[DD-RSH-CAM] normal spinel magnesium orthotitanate, H at an interstitial site: (0/+1) defect level above the top of the valence band = 5.18 eV, (0/+1) defect level below the bottom of the conduction band = 3.13 eV, (-1/0) defect level above the top of the valence band = 5.94 eV, (-1/0) defect level below the bottom of the conduction band = 2.36 eV
[DD-RSH-CAM] antifluorite potassium hexachloroplatinate(IV) [Fm-3m, No. 225], H at an interstitial site: (0/+1) defect level above the top of the valence band = 2.78 eV, (0/+1) defect level below the bottom of the conduction band = 1.94 eV, (-1/0) defect level above the top of the valence band = 3.82 eV, (-1/0) defect level below the bottom of the conduction band = 0.90 eV
[PBE0] zircon-type ZrSiO₄, substitutional La on the Zr site next to substitutional N on the O site (remark: La_Zr–N_O(+3) may not be converged; the host may rearrange around La_Zr–N_O(+3)): (+1/+3) defect level above the top of the valence band = 1.71 eV
[r2SCAN with HSE06 band edges] BaTe₂O₆ [Cmcm, No. 63], substitutional N on the O site, Wyckoff site 4c, atomic coordinates 0, 0.95, 0.25: (-1/0) defect level above the top of the valence band = 1.06 eV, (-1/0) defect level below the bottom of the conduction band = 2.27 eV
[HSE06] GaSr₂GeN [P2₁/m, No. 11], substitutional Si on the Ga site: (0/+1) defect level above the top of the valence band = 0.47 eV, (0/+1) defect level below the bottom of the conduction band = 0.02 eV
[PBE0] alpha-aluminum oxide [R-3c, No. 167], substitutional C on the Al site next to substitutional Ga on the Al site: (+2/+3) defect level above the top of the valence band = 0.62 eV, (+1/+2) defect level above the top of the valence band = 1.03 eV
[HSE06] Rb₃GePSe₇ [P-1, No. 2], substitutional F on the Se site, 2i position, fractional coordinates 0.46, 0.08, 0.28: (0/+1) defect level above the top of the valence band = 1.50 eV, (0/+1) defect level below the bottom of the conduction band = 1.00 eV, (-1/0) defect level above the top of the valence band = 2.11 eV, (-1/0) defect level below the bottom of the conduction band = 0.39 eV
[r2SCAN+rVV10 with HSE06 band edges] BiO(IO3) [Pca21], interstitial H: (-1/+1) defect level above the top of the valence band = 2.39 eV, (-1/+1) defect level below the bottom of the conduction band = 1.15 eV
[HSE06] silver indium telluride (AgInTe₂) [I-42d, No. 122], substitutional N on the Te site: (-1/0) defect level above the top of the valence band = 0.03 eV, (-1/0) defect level below the bottom of the conduction band = 0.96 eV
[r2SCAN+rVV10 with HSE06 band edges] Au₃K₃Sb₂ [R-3m, No. 166], substitutional Ba on the K site, Wyckoff site 6c, atomic coordinates 0, 0, 0.42 (remark: further charges may be stable): (0/+1) defect level above the top of the valence band = 1.38 eV, (0/+1) defect level below the bottom of the conduction band = 0.01 eV
[DD-RSH-CAM] Sn₂Cd₂SbP₃ [C2, No. 5], substitutional C on the P site, at (0, 0.77, 0.5) on the 2b Wyckoff position: (-1/0) defect level above the top of the valence band = 0.03 eV, (-1/0) defect level below the bottom of the conduction band = 0.76 eV
[HSE06] InBiSe₃ [Cmc2₁, No. 36], Bi vacancy: (-3/+1) defect level above the top of the valence band = 0.79 eV, (-3/+1) defect level below the bottom of the conduction band = 0.70 eV
[DD-RSH-CAM] Sr₃Ba₃Sb₂N₂ [P6₃/mmc, No. 194], Sr vacancy (remark: further charges may be stable): (-2/+1) defect level above the top of the valence band = 0.25 eV, (-2/+1) defect level below the bottom of the conduction band = 1.18 eV
[r2SCAN+rVV10 with HSE06 band edges] LaSbS₂Br₂ [P2₁/c, No. 14], antisite Sb on the La sublattice, reduced coordinates (0.38, 0.62, 0.26), position 4e (remark: further charges may be stable): (-1/0) defect level above the top of the valence band = 2.15 eV, (-1/0) defect level below the bottom of the conduction band = 0.84 eV, (-2/-1) defect level above the top of the valence band = 2.63 eV, (-2/-1) defect level below the bottom of the conduction band = 0.36 eV
[r2SCAN+rVV10 with HSE06 band edges] LiNb6Cl19 [Pmma], Li vacancy: (-1/0) defect level above the top of the valence band = 0.25 eV, (-1/0) defect level below the bottom of the conduction band = 1.43 eV
[DD-RSH-CAM] LiRb₅O₂Te [P4/mmm, No. 123], Te vacancy (remark: further charges may be stable): (+1/+2) defect level above the top of the valence band = 1.92 eV, (+1/+2) defect level below the bottom of the conduction band = 1.68 eV, (0/+1) defect level above the top of the valence band = 2.82 eV, (0/+1) defect level below the bottom of the conduction band = 0.79 eV
[r²SCAN] monoclinic hafnia, substitutional Sr on the Hf site next to an O vacancy (remark: at or just beyond a band edge in HSE06): (-3/-2) defect level above the top of the valence band = 4.83 eV
[DD-RSH-CAM] HfInCuS₄ [Imma, No. 74], substitutional N on the S site, Wyckoff position 8h (0, 0.01, 0.25): (-1/+1) defect level above the top of the valence band = 0.47 eV, (-1/+1) defect level below the bottom of the conduction band = 1.19 eV
[r2SCAN with HSE06 band edges] SnBi₁₂O₂₀ [I23, No. 197], substitutional Mn on the Sn site (remark: Its formation energy is below zero at every Fermi level, so either the crystal takes up this defect in bulk, or a competing phase that would limit it isn't listed): (+2/+3) defect level above the top of the valence band = 0.51 eV, (+2/+3) defect level below the bottom of the conduction band = 3.00 eV, (+1/+2) defect level above the top of the valence band = 0.88 eV, (+1/+2) defect level below the bottom of the conduction band = 2.64 eV, (-2/+1) defect level above the top of the valence band = 2.35 eV, (-2/+1) defect level below the bottom of the conduction band = 1.17 eV
[HSE06] Cu₂SiSe₃ [Cc, No. 9], antisite Cu on the Si sublattice: (-2/-1) defect level above the top of the valence band = 0.86 eV, (-2/-1) defect level below the bottom of the conduction band = 0.53 eV, (-3/-2) defect level above the top of the valence band = 1.32 eV, (-3/-2) defect level below the bottom of the conduction band = 0.07 eV
[HSE06] Ta₂Li₈O₉ [P-1, No. 2], H at an interstitial site: (-1/+1) defect level above the top of the valence band = 3.56 eV, (-1/+1) defect level below the bottom of the conduction band = 2.01 eV
[r2SCAN with HSE06 band edges] YAgMgF6 [P42nm], F vacancy, site 4c at 0.17 0.17 0.51 (remark: further charges may be stable): (-1/+1) defect level above the top of the valence band = 2.86 eV, (-1/+1) defect level below the bottom of the conduction band = 2.07 eV
[r2SCAN with HSE06 band edges] Al₂Ca₃N₄ [C2/c, No. 15], substitutional C on the N site, 8f site, fractional coordinates 0.12, 0.32, 0.02: (-1/0) defect level above the top of the valence band = 1.49 eV, (-1/0) defect level below the bottom of the conduction band = 2.26 eV
[r2SCAN with HSE06 band edges] Mo₄ThRb₄O₁₆ [C2/c, No. 15], substitutional Ho on the Th site (remark: 4f levels left out): (-1/0) defect level above the top of the valence band = 1.46 eV, (-1/0) defect level below the bottom of the conduction band = 3.69 eV
[r²SCAN] 4H-SiC [P63mc], Sc on Si's site next to a vacancy of Si (remark: Sc_Si–v_Si(-2) can rearrange into a lower defect; Sc_Si–v_Si(-3) can rearrange into a lower defect; Sc_Si–v_Si can rearrange into a lower defect): (-3/-2) defect level above the top of the valence band = 2.24 eV
[r2SCAN with HSE06 band edges] Al7BN8 [Cm], Mg on Al's site, site 4b at 0.34 0.24 0.17 (remark: further charges may be stable): (-1/+2) defect level above the top of the valence band = 1.13 eV, (-1/+2) defect level below the bottom of the conduction band = 3.95 eV
[r2SCAN with HSE06 band edges] Au₂Sr₄BaO₈ [I4/mmm, No. 139], substitutional Li on the Sr site (remark: further charges may be stable): (-1/0) defect level above the top of the valence band = 0.63 eV, (-1/0) defect level below the bottom of the conduction band = 2.38 eV
[HSE06] osmium sesquisilicide (Os₂Si₃) [Pbcn, No. 60], substitutional B on the Si site, crystallographic site 8d, x/a = 0.18, y/b = 0.06, z/c = 0.59: (-1/0) defect level above the top of the valence band = 0.00 eV, (-1/0) defect level below the bottom of the conduction band = 1.42 eV
[r2SCAN+rVV10 with HSE06 band edges] CdGaSbSe [R3m], Ga on Cd's site: (0/+1) defect level above the top of the valence band = 0.96 eV, (0/+1) defect level below the bottom of the conduction band = 0.01 eV
[r2SCAN with HSE06 band edges] zinc-blende Ge₀.₅Si₀.₅, Si self-interstitial: (0/+2) defect level above the top of the valence band = 0.42 eV, (0/+2) defect level below the bottom of the conduction band = 0.68 eV
[r2SCAN with HSE06 band edges] AgAl3As2Se2 [P-4m2], interstitial H: (-1/+1) defect level above the top of the valence band = 0.99 eV, (-1/+1) defect level below the bottom of the conduction band = 1.07 eV
[HSE06] yttrium scandate (YScO₃) [P6₃cm, No. 185], substitutional Zr on the Sc site: (0/+1) defect level above the top of the valence band = 4.17 eV, (0/+1) defect level below the bottom of the conduction band = 0.70 eV, (-1/0) defect level above the top of the valence band = 4.68 eV, (-1/0) defect level below the bottom of the conduction band = 0.19 eV